Calculated properties

1. bare alpha-Al2O3 (0001), N atom (bonded to 2 C and Si, and to Al of the surface) of intact adsorbed SiH3(NiPr2), coverage 0.73 per nm²: r2SCAN ΔSCF on r2SCAN+rVV10 geometries (remark: not checked against measurements; at best metastable, as a reacted form is lower) core-level N 1s binding-energy shift (relative to N bonded to 2 C and Si in gaseous SiH3(NiPr2)) 0.96 eV, initial-state part of the N 1s shift (relative to N bonded to 2 C and Si in gaseous SiH3(NiPr2)) 2.05 eV, final-state (screening) part of the N 1s shift (relative to N bonded to 2 C and Si in gaseous SiH3(NiPr2)) -1.09 eV
2. clean Ru(0001), N atom (bonded to H, C and N, and to Ru of the surface) of intact adsorbed benzotriazole, coverage 0.99 per nm²: PBEsol ΔSCF on r2SCAN+rVV10 geometries (remark: not checked against measurements) core-level N 1s binding-energy shift (relative to N bonded to H, C and N in gaseous benzotriazole, after adding the adsorbate-free surface's work function) -1.29 eV